crystal, space group, theory, volume [Å³/atom]
trigonal GaAl2BAs4, "P3m1, trigonal", r2SCAN meta-GGA, 20.6
monoclinic La4Te3SeS2, "Pm, monoclinic", r²SCAN+D3(BJ), 34.8